Ga3AlAs4 [#115], biaxially strained by -1% in the (001) plane
functional: PET-OMat-S (machine-learned potential)
remark: without LO-TO splitting
top zone-centre optical mode: 372 cm⁻¹